crystal, case, theory, remark, "ΔΦB,n (> 0 when the effective work function increases) [eV]"
O_i in a supercell of m-HfO2(010) between Mo(110) electrode slabs, "1.5 angstrom from the electrode's outer atomic plane at interface no. 1, 9.4×10¹³ per square centimetre", r²SCAN, one site in one model; only its sign was checked against measurements, 0.05